Calculated properties

MgYSc4 (P4/mmm) by PET-OMat-S (machine-learned potential) => formation energy from the elements 0.02 eV/atom
In8TeS2Se5 (Pm), 2D sheet, 1-layer slab by r2SCAN+D3(BJ) => formation energy from the elements -0.60 eV/atom
Al6Pt3Pd5La2 (Pm) by PBEsol => formation energy from the elements -0.92 eV/atom
In4AgZr5 (P4/mmm) by vdW-DF3-opt1 (remark: doubtful: it includes the strain energy of another functional's geometry) => formation energy from the elements -0.32 eV/atom
MgCd3Hg3S7 (Cm) by PBEsol+D3(BJ) (remark: doubtful: it includes the strain energy of another functional's geometry) => formation energy from the elements -0.60 eV/atom
Ti4Sb4Te3Se (C2) by PET-MAD-S 1.6 (machine-learned potential) => formation energy from the elements -0.63 eV/atom
Pt5Ru3 (P4/mmm) by PBEsol => formation energy from the elements 0.02 eV/atom
AlNiTi2 (I4/mmm) by optPBE-vdW (remark: doubtful: it includes the strain energy of another functional's geometry) => formation energy from the elements -0.43 eV/atom
zinc fluorotitanate (ZnTiF6) (R-3) by r2SCAN => formation energy from the elements -3.29 eV/atom
RuSr2H6 (Fm-3m) by PBEsol => formation energy from the elements -0.65 eV/atom
PtHfSi (P2_1/m) by HSE06 (remark: doubtful: it includes the strain energy of another functional's geometry) => formation energy from the elements -1.25 eV/atom
HgZnTe2 (Pmn21) by mBEEF (remark: doubtful: it includes the strain energy of another functional's geometry) => formation energy from the elements -0.38 eV/atom
RuCrNbTa (P4mm) by r2SCAN => formation energy from the elements -0.22 eV/atom
Sn2CdMgK4 (P-6m2) by r2SCAN+rVV10 (remark: doubtful: it includes the strain energy of another functional's geometry) => formation energy from the elements -0.24 eV/atom
Mo4VTa5 (P4/mmm) by r2SCAN+SOC (remark: doubtful: it includes the strain energy of another functional's geometry) => formation energy from the elements -0.16 eV/atom
Hf10Zn4AlGa (Cmmm) by LDA (remark: doubtful: it includes the strain energy of another functional's geometry) => formation energy from the elements -0.23 eV/atom
IrMnCaGe2 (I-4m2) by r2SCAN => formation energy from the elements -0.62 eV/atom
MoIr2Al (P4/mmm) by PBEsol => formation energy from the elements -0.62 eV/atom
RhCo4Ru3 (Pmm2) by PBEsol => formation energy from the elements 0.09 eV/atom
Zn2Cr3AlSe8 (R-3m) by r2SCAN => formation energy from the elements -0.89 eV/atom
Ga2La5 (Ibam) by r2SCAN => formation energy from the elements -0.39 eV/atom
CaIn2Te2S2 (C2) by HSE06 => formation energy from the elements -0.87 eV/atom
Co2Sc2Si (C2/c) by PBEsol => formation energy from the elements -0.66 eV/atom
Zn2Li2Rb2Te3S (C2) by HSE06 => formation energy from the elements -1.04 eV/atom
Ir2CoAl (P3m1) by LDA (remark: doubtful: it includes the strain energy of another functional's geometry) => formation energy from the elements -0.17 eV/atom
TiTeSe4O12 (P-1) by r2SCAN => formation energy from the elements -1.24 eV/atom
Al3Cu2CoZrLi2 (Amm2) by PET-OMat-S (machine-learned potential) => formation energy from the elements -0.25 eV/atom
Al2Au2Sr (P4/nmm) by N12 (remark: doubtful: it includes the strain energy of another functional's geometry) => formation energy from the elements -0.50 eV/atom
HgAu2Li2Hf (Cm) by r2SCAN => formation energy from the elements -0.34 eV/atom
Sc4Rh8Zn2InGe (C2/m) by SG4 (remark: doubtful: it includes the strain energy of another functional's geometry) => formation energy from the elements -0.82 eV/atom
PuBr3 (Cmcm), sheet, 1 layer by PET-OMat-S (machine-learned potential) (remark: doubtful: it includes the strain energy of another functional's geometry) => formation energy from the elements -1.75 eV/atom
vacancy-ordered double perovskite rubidium hexabromostannate(IV) by PET-OMat-S+D3(BJ) (machine-learned potential) => formation energy from the elements -1.51 eV/atom